Calculated properties

We ran SCAN on the (100) surface of BeZnS2 [Pmn21] (10.8 Å film) and found that its VBM depth below vacuum is 6.55 eV.

When the trigonal HgZn<sub>3</sub>STe<sub>3</sub>(11-20) surface [P3m1] (t<sub>film</sub> = 8.5 Å) is calculated with DFT-HSE06, the VBM depth below vacuum is 5.71 eV.

We ran DFT-r2SCAN on the (110) surface of Co2V2O7 [C2/m] (9.8 Å film) and found that its VBM depth below vacuum is 6.30 eV.

When a (110)-cut slab of magnesium fluoride (MgF<sub>2</sub>) (~10 Å thick) is calculated with r²SCAN+D3(BJ)-ATM, the VBM depth below vacuum is 9.22 eV.

We ran vdW-DF2 on the orthorhombic ordered Mg<sub>0.5</sub>Zn<sub>0.5</sub>O(100) surface [Pmma] (t<sub>film</sub> = 6.4 Å) and found that its VBM depth below vacuum is 5.59 eV.

We ran WC on the hexagonal SrAuAs(11-20) surface [P-6m2] (t<sub>film</sub> = 4.4 Å) and found that its VBM depth below vacuum is 3.21 eV.

We ran DFT-r2SCAN on the (010) surface of Mg2CdS2Se [Cmc21] (7.1 Å film) and found that its VBM depth below vacuum is 6.47 eV.

When the (11-20) surface of hexagonal lutetium oxyselenide (Lu<sub>2</sub>O<sub>2</sub>Se) [P6<sub>3</sub>/mmc] (t<sub>film</sub> = 5.6 Å) is calculated with SCAN+rVV10, the VBM depth below vacuum is 5.31 eV.

We ran DFT-r2SCAN on the tetragonal Sr<sub>2</sub>CuGe<sub>2</sub>O<sub>7</sub>(100) surface [P-42<sub>1</sub>m] (t<sub>film</sub> = 12.4 Å) and found that its VBM depth below vacuum is 4.71 eV.

When the neutral V<sub>F</sub> defect (site 1 of 3) in a sheet of MgSb<sub>2</sub>F<sub>8</sub> (33-site supercell) is calculated with DFT-HSE06 (remark: doubtful), the VBM depth below vacuum is 4.83 eV.

When the orthorhombic MgNiO<sub>3</sub>(001) surface [Pnma] (t<sub>film</sub> = 9.7 Å) is calculated with DFT-HSE06, the VBM depth below vacuum is 7.25 eV.

When the (100) surface of NiSb2O6 [P42/mnm] (7.0 Å film) is calculated with DFT-HSE06, the VBM depth below vacuum is 8.70 eV.

When the orthorhombic ordered Sr<sub>0.5</sub>Ca<sub>1.5</sub>Ge(010) surface [Pmc2<sub>1</sub>] (t<sub>film</sub> = 9.0 Å) is calculated with DFT-r2SCAN, the VBM depth below vacuum is 2.41 eV.

We ran DFT (LDA) on a sheet of Sb2STe2 [Pm] (1 layer) (remark: doubtful) and found that its VBM depth below vacuum is 5.54 eV.

When the monoclinic In<sub>3</sub>Ga<sub>2</sub>PAs<sub>4</sub>(010) surface [Cm] (t<sub>film</sub> = 4.2 Å) is calculated with DFT (LDA), the VBM depth below vacuum is 5.39 eV.

When the (11-20) surface of CdZn2S2Te [P3m1] (8.1 Å film) is calculated with DFT-HSE06, the VBM depth below vacuum is 6.04 eV.

When the scheelite-type scandium vanadate(001) surface (t<sub>film</sub> = 7.9 Å) is calculated with DFT (LDA), the VBM depth below vacuum is 8.13 eV.

We ran r²SCAN+D3(BJ) on the monoclinic Ba<sub>3</sub>MoO<sub>6</sub>(010) surface [C2/m] (t<sub>film</sub> = 12.1 Å) (remark: doubtful: the cells may differ in a second way, such as a distortion that only some of them made, so their differences needn't come from the stated change) and found that its VBM depth below vacuum is 4.73 eV.

When the trigonal KCrOsO<sub>6</sub>(11-20) surface [P312] (t<sub>film</sub> = 10.2 Å) is calculated with DFT-HSE06 (remark: not the ground state; doubtful: this k-mesh is coarse for a metal), the VBM depth below vacuum is 6.38 eV.

When the (010) surface of Ag3Cd2BiO6 [C2/m] (5.1 Å film) is calculated with WC, the VBM depth below vacuum is 5.17 eV.

We ran MS-B86bl on a nanosheet of orthorhombic GaSeF [Pnnm] (number of layers: 2) and found that its VBM depth below vacuum is 7.68 eV.

When the cubic CaMnF<sub>6</sub>(001) surface [Fm-3m] (t<sub>film</sub> = 12.1 Å) is calculated with DFT-r2SCAN, the VBM depth below vacuum is 8.87 eV.

We ran DFT-PBEsol on the orthorhombic CoPTe(100) surface [Pca2<sub>1</sub>] (t<sub>film</sub> = 5.8 Å) and found that its VBM depth below vacuum is 4.57 eV.

We ran DFT (LDA) on the (010) surface of CdZn3S3Se [Cm] (9.8 Å film) and found that its VBM depth below vacuum is 6.21 eV.

When the (110) surface of K2NaCrF6 [Fm-3m] (11.7 Å film) is calculated with DFT-r2SCAN, the VBM depth below vacuum is 5.33 eV.

When the half-Heusler TiRhSb(110) surface (t<sub>film</sub> = 10.7 Å) is calculated with DFT-r2SCAN, the VBM depth below vacuum is 4.31 eV.

We ran DFT-HSE06 on the monoclinic K<sub>2</sub>PbSeTe(010) surface [P2<sub>1</sub>/m] (t<sub>film</sub> = 13.5 Å) and found that its VBM depth below vacuum is 4.29 eV.

We ran DFT-r2SCAN on the tetragonal K<sub>2</sub>SCl<sub>4</sub>Br<sub>2</sub>(101) surface [I4/m] (t<sub>film</sub> = 17.0 Å) and found that its VBM depth below vacuum is 6.49 eV.

When the rhombohedral Cd<sub>3</sub>Zn<sub>2</sub>S<sub>2</sub>Te<sub>3</sub>(11-20) surface [R3m] (t<sub>film</sub> = 4.3 Å) is calculated with GAM, the VBM depth below vacuum is 5.57 eV.

We ran DFT-HSE06 on the tetragonal Mg<sub>2</sub>Cd<sub>3</sub>Se<sub>2</sub>Te<sub>3</sub>(100) surface [I-4m2] (t<sub>film</sub> = 8.9 Å) and found that its VBM depth below vacuum is 6.12 eV.

When the tetragonal CsTl<sub>2</sub>NbTe<sub>4</sub>(001) surface [I-42m] (t<sub>film</sub> = 9.0 Å) is calculated with DFT (LDA), the VBM depth below vacuum is 5.51 eV.

We ran DFT-HSE06 on a nanosheet of ZrSe<sub>2</sub>Cl<sub>2</sub> and found that its VBM depth below vacuum is 6.47 eV.